| formula | case | functional | remark | shortest Hf–O bond length [angstrom] | largest bonded Hf–O distance [angstrom] | bond length between surface Hf and adsorbate N [angstrom] |
|---|---|---|---|---|---|---|
| amorphous HfO2 surface at a coverage of 6.7 OH per nm² | surface Hf atom (bonded to 6 O, and to N of the adsorbate; 3.2 Å below the adsorbate-free surface's top heavy atom) beside intact adsorbed SiH3(NMe2), adsorbed at a surface density of 0.84 × 10¹⁴ per cm² | r2SCAN+rVV10 | one small patch, and a learned potential made the glass | 2.01 | 2.27 | 2.59 |